We ran DFT (r2SCAN) on monoclinic Bi4 O11 V2 (Cm, monoclinic) and found that its electron density of states mass is 3.3 m_e, its effective density of conduction states at 300 K is 1.5e+20 per cm³, its distance to the next conduction band is 0.01 eV, its hole mass is 2.8 m_e, its hole density of states mass is 3.6 m_e and its effective density of valence states at 300 K is 1.7e+20 per cm³.
We ran DFT (r2SCAN) on cubic Co1 H6 Rb1 Sr1 (F-43m, cubic) and found that its electron density of states mass is 2.1 m_e, its effective density of conduction states at 300 K is 7.7e+19 per cm³, its distance to the next conduction band is 1.98 eV and its distance to the next valence band is 0.00 eV.
When orthorhombic In1 La1 Se3 Zn1 (Pnma, orthorhombic) is calculated with r2SCAN+rVV10, the electron density of states mass is 1.3 m_e, the effective density of conduction states at 300 K is 3.6e+19 per cm³, the distance to the next conduction band is 0.00 eV, the hole mass is 0.91 m_e, the hole density of states mass is 1.1 m_e and the effective density of valence states at 300 K is 2.9e+19 per cm³.
We ran r2SCAN+U on monoclinic Ba1 Cr4 La4 O15 Ti1 (C2/c, monoclinic) and found that its electron density of states mass is 7.6 m_e, its effective density of conduction states at 300 K is 5.2e+20 per cm³, its distance to the next conduction band of its spin is 0.00 eV, its hole mass is 8.7 m_e, its hole density of states mass is 11 m_e and its effective density of valence states at 300 K is 9e+20 per cm³.
We ran r2SCAN+U+rVV10 on monoclinic Br7 Li2 Mn2 (C2/m, monoclinic) and found that its electron density of states mass is 2.1 m_e, its effective density of conduction states at 300 K is 7.5e+19 per cm³, its distance to the next conduction band of its spin is 3.10 eV, its hole mass is 1.3 m_e, its hole density of states mass is 2.9 m_e and its effective density of valence states at 300 K is 1.2e+20 per cm³.
We ran r2SCAN+U on NaLi2CeI6 (R3) and found that its electron density of states mass is 31 m_e, its effective density of conduction states at 300 K is 4.3e+21 per cm³, its distance to the next conduction band of its spin is 0.00 eV, its distance to the conduction bottom of the other spin is 0.87 eV, its hole density of states mass is 22 m_e and its effective density of valence states at 300 K is 2.6e+21 per cm³.
We ran r2SCAN+rVV10 on cubic Br6 Fr2 Ta1 (Fm-3m, cubic) and found that its electron density of states mass is 4.1 m_e, its effective density of conduction states at 300 K is 2.1e+20 per cm³, its distance to the next conduction band of its spin is 0.00 eV, its distance to the conduction bottom of the other spin is 0.41 eV, its hole mass is 6.4 m_e and its hole density of states mass is 8.8 m_e.
We ran r2SCAN+rVV10 on orthorhombic Cl4 Nb1 O1 Tl1 (Pbca, orthorhombic) and found that its electron density of states mass is 4.0 m_e, its effective density of conduction states at 300 K is 2e+20 per cm³, its distance to the next conduction band is 0.00 eV, its hole mass is 1.6 m_e, its hole density of states mass is 2.0 m_e and its effective density of valence states at 300 K is 6.9e+19 per cm³.